Calculated properties

compound, case, theory, remark, energy difference between the polarities (polarized up minus down) [J/m²]
a shorted capacitor of wurtzite Al0.67Sc0.33N (0001) between Pt(111) electrodes, "8 cation planes thick, ordered alloy with zigzag chains of the rarer cation, fcc Pt strained to fit the film, abrupt single-domain model, with Nb in place of the metal of the electrode's first plane at its top interface", spin-polarized r2SCAN+rVV10 on geometries relaxed without spin, not checked against measurements; an electrode reconstructed, 2.59
short-circuited TiN(111)/Pca2_1-Hf0.5Zr0.5O2(001)/TiN(111) heterostructure with each electrode terminated by its Ti plane, "8 cation planes thick, ordered alloy, rock-salt TiN strained to fit the film, abrupt single-domain model, polarization counted from cubic fluorite, with Zr in place of all the outermost cations at its top interface", spin-polarized r2SCAN+rVV10 on geometries relaxed without spin, not checked against measurements, 0.07
short-circuited Mo(110)/Pca2_1-ZrO2(001)/Mo(110) heterostructure, "8 cation planes thick, bcc Mo strained to fit the film, abrupt single-domain model, polarization counted from cubic fluorite, with 1/2 O removed and 1/2 F added for each outermost cation at its top interface", PBEsol with a finer k-mesh on r2SCAN+rVV10 geometries, not checked against measurements, -0.14
short-circuited RuO2(100)/Pca2_1-Hf0.5Zr0.5O2(001)/RuO2(100) heterostructure with each electrode terminated by its O plane, "8 cation planes thick, ordered alloy, rutile RuO2 strained to fit the film, abrupt single-domain model, polarization counted from cubic fluorite, with 1/2 O added and 1/2 H added for each outermost cation at its top interface", spin-polarized r2SCAN+rVV10 on geometries relaxed without spin, not checked against measurements; an energy is sensitive to spin, -0.85
short-circuited Mo(110)/Pca2_1-Hf0.5Zr0.5O2(001)/Mo(110) heterostructure, "8 cation planes thick, ordered alloy, bcc Mo strained to fit the film, abrupt single-domain model, polarization counted from cubic fluorite, with V in place of all the outermost cations and 1/2 O added for each outermost cation at its top interface", PBEsol on r2SCAN+rVV10 geometries, not checked against measurements, -0.73
a shorted capacitor of polar (Pca21) Hf0.5Zr0.5O2 (001) between RuAl(110) electrodes, "8 cation planes thick, ordered alloy, CsCl-type RuAl strained to fit the film, abrupt single-domain model, polarization counted from cubic fluorite, with 1/2 O removed for each outermost cation at its top interface", PBEsol with a finer k-mesh on r2SCAN+rVV10 geometries, not checked against measurements, 0.10
a shorted capacitor of tetragonal (P4mm) PbTiO3 (001) between Ru-ended RuAl(001) electrodes, "16 cation planes thick, ending in TiO2 below and PbO above, CsCl-type RuAl strained to fit the film, abrupt single-domain model", LDA on r2SCAN+rVV10 geometries, not checked against measurements; the electrode is strained by up to 8.0%; an energy is sensitive to spin, 0.85
a shorted capacitor of wurtzite AlN (0001) between Pt(111) electrodes, "8 cation planes thick, fcc Pt strained to fit the film, abrupt single-domain model, with 1/3 H added for each outermost cation at its top interface", PBEsol with a finer k-mesh on r2SCAN+rVV10 geometries, not checked against measurements; an electrode reconstructed, 0.48